First-principles data

HfCl4 adsorbed on a full inhibitor layer of pentanenitrile (bound by BuCN → C5H8N* + ½ H2; 2.5 per nm²), less one molecule per cell, on bare Ru(0001) (1.57 nm² cell, gas at 10 Pa) was studied in transition-state theory on r2SCAN+rVV10 (remark: not checked against measurements; with estimated vibrations), where its log10 of the equilibrium fractional coverage by the intact molecule, ignoring reactions (250 °C) equals 0.0.

Tetrakis(dimethylamido)hafnium adsorbed on a full inhibitor layer of 1,2,4-triazole (bound by triazole + OH* → C2H2N3* + H2O; 4.2 per nm²) on OH-terminated amorphous HfO2 (6.7 OH nm⁻²) (1.19 nm² cell, gas at 10 Pa) was studied in transition-state theory on ωB97M-V//r2SCAN+rVV10 (remark: not checked against measurements; one patch of a glass that a learned potential made; with estimated vibrations), where its log10 of the equilibrium fractional coverage by the intact molecule, ignoring reactions (250 °C) equals -4.3.

MoO2Br2 adsorbed on methylated a-SiO2 slab modeling SiOCH, bearing 2.8 Si-CH3 groups and 1.4 OH groups per nm² (1.45 nm² cell, gas at 10 Pa) was studied in transition-state theory on ωB97M-V//r2SCAN+rVV10 (remark: not checked against measurements; one patch of a glass that a learned potential made; the slab may have a lower form), where its log10 of the equilibrium fractional coverage by the intact molecule, ignoring reactions (250 °C) equals -7.4.

Tetrakis(dimethylamido)hafnium adsorbed on a full inhibitor layer of acetic acid (bound by AcOH + NH2* → C2H3O2* + NH3; 4.3 per nm²) on non-crystalline Si3N4 with 4.3 surface NH2 and 4.3 surface NH per square nanometer (1.16 nm² cell, gas at 10 Pa) was studied in transition-state theory on optB88-vdW//r2SCAN+rVV10 (remark: not checked against measurements; one patch of a glass that a learned potential made; the slab has a lower form; with estimated vibrations), where its log10 of the equilibrium fractional coverage by the intact molecule, ignoring reactions (250 °C) equals -5.6.

Mo(CO)6 adsorbed on a full inhibitor layer of (dimethylamino)trimethylsilane (bound by SiMe3(NMe2) + H* → SiC3H9* + C2H7N; 2.7 per nm²), less one molecule per cell, on OH-terminated amorphous Al2O3 (7.2 OH nm⁻²) (1.11 nm² cell, gas at 10 Pa) was studied in transition-state theory on rev-vdW-DF2//r2SCAN+rVV10 (remark: not checked against measurements; one patch of a glass that a learned potential made; the slab has a lower form; with estimated vibrations), where its log10 of the equilibrium fractional coverage by the intact molecule, ignoring reactions (250 °C) equals -8.6.

Within transition-state theory on optB88-vdW//r2SCAN+rVV10, H2O adsorbed on a full inhibitor layer of methoxytrimethylsilane (bound by SiMe3(OMe) → SiC4H11O* + ½ H2; 2.7 per nm²) on W(110) (clean surface) (1.48 nm² cell, gas at 10 Pa) (remark: r2SCAN+rVV10 missed its lab check on layers' densities and losses; some of the layer's molecules broke further as it was packed) is found to have a log10 of the equilibrium fractional coverage by the intact molecule, ignoring reactions (250 °C) of -8.9.

MoOCl4 adsorbed on a full inhibitor layer of pyridine (bound by pyridine → C5H4N* + ½ H2; 4.5 per nm²) on clean (100)-oriented TiN surface (1.78 nm² cell, gas at 10 Pa) was studied in transition-state theory on r2SCAN+rVV10 (remark: not checked against measurements; each molecule is taken to wait as the bound ion; the adsorbed precursor is ionized, so this holds only at about one per cell; with estimated vibrations), where its log10 of the equilibrium fractional coverage by the intact molecule, ignoring reactions (400 °C) equals 0.0.